{"formula": "a-InGaO (In:Ga = 1:5)", "case": "Ga atom (with a share of the trapped electrons; neighbours O at 1.88, 1.91 and 1.93 Å; nearest metal In at 2.63 Å; 2.63 Å from the defect) at interstitial H (charge -1; as a hydroxyl; nearest metals Ga at 2.5 Å, Ga at 2.5 Å, Ga at 2.6 Å, Ga at 2.6 Å and Ga at 2.9 Å)", "xc": "r2SCAN meta-GGA", "remark": "a learned potential made the glass; metals trap two of the electrons, and in HSE06 such forms are almost never as stable as charge +1; includes a lasting rearrangement of the glass", "additional s electron count in the atom's sphere compared with its defect-free value": 0.14}